{"formula": "4H-SiC", "sg": "P6₃mc, no. 186", "case": "(S_C + Nᵢ) complex, 4H polytype, charge 0, spin 1/2, on the hexagonal site of C, about C1 symmetry, nucleus: Si with 4 C at 1.88 to 1.89 Å and 1 Si at 2.63 Å, 2.63 Å from the atom with the most spin", "xc": "r²SCAN on HSE06 geometries", "remark": "this charge is never the stable one", "local spin population from Voronoi analysis [electrons]": 0.058}
{"formula": "monoclinic HfO2", "sg": "P21/c", "case": "Se on O's site, charge -1, spin 1/2, on the O site with 3 Hf at a mean 2.08 Å, about C1 symmetry, nucleus: Hf with 7 O at 2.05 to 2.27 Å, 3.09 Å from the atom with the most spin", "xc": "hybrid DFT (HSE06)", "local spin population from Voronoi analysis [electrons]": 0.172, "s-orbital spin population in the atom's PAW sphere [electrons]": 0.001, "Np↑ − Np↓ in the atom's PAW sphere [electrons]": 0.003, "integrated d spin density inside the atomic PAW sphere [electrons]": 0.148}
{"formula": "monoclinic ZrO2", "sg": "P21/c", "case": "Cl on O's site next to Nb on Zr's site, charge -1, spin 1/2, on the O site with 3 Zr at a mean 2.09 Å, about C1 symmetry, nucleus: Zr with 7 O at 2.06 to 2.30 Å, 3.4 Å from the atom with the most spin", "xc": "PBEsol on HSE06 geometries", "local spin population from Voronoi analysis [electrons]": 0.006}
{"formula": "ZrHfO₄", "sg": "Pc, no. 7", "case": "(Ta_Hf + Y_Zr) complex, polar orthorhombic phase, Hf and Zr in alternate (001) planes, charge +1, spin 1/2, about C1 symmetry, nucleus: Y with 8 O at 2.19 to 3.02 Å, part of the defect, 2.38 Å from the atom with the most spin", "xc": "DD-PBE0 on HSE06 geometries", "remark": "a lower, rearranged state exists", "local spin population from Voronoi analysis [electrons]": -0.002}
{"formula": "hexagonal La2O3", "sg": "P-3m1", "case": "Zn on La's site, charge +2, spin 3/2, about C3v symmetry, nucleus: La with 7 O at 2.32 to 2.78 Å, 5.33 Å from the atom with the most spin, mean of 3 alike", "xc": "DD-PBE0 on HSE06 geometries", "remark": "a lower, rearranged state exists; the ground state is unsure", "local spin population from Voronoi analysis [electrons]": 0.001}
{"formula": "diamond cubic Si", "case": "(Zn_Si + Naᵢ) complex, charge 0, spin 1/2, about Cs symmetry, nucleus: Si with 4 Si at 2.35 to 2.36 Å, 6.05 Å from the atom with the most spin", "xc": "PBEsol on HSE06 geometries", "remark": "probably depends on the cell's size", "local spin population from Voronoi analysis [electrons]": 0.022}
{"formula": "tetragonal rutile SnO₂", "case": "(Zn_Sn + Hᵢ) complex, charge 0, spin 1/2, about C1 symmetry, nucleus: Sn with 6 O at 2.01 to 2.07 Å, 4.72 Å from the atom with the most spin", "xc": "hybrid DFT (HSE06)", "local spin population from Voronoi analysis [electrons]": 0.000}
{"formula": "HfSiO₄", "sg": "I4₁/amd, no. 141", "case": "Sb_Hf center, charge 0, spin 1/2, about D2d symmetry, nucleus: Si with 4 O at 1.62 to 1.63 Å, 3.63 Å from the atom with the most spin, mean of 4 alike", "xc": "PBEsol on HSE06 geometries", "remark": "this charge is never the stable one", "local spin population from Voronoi analysis [electrons]": 0.005}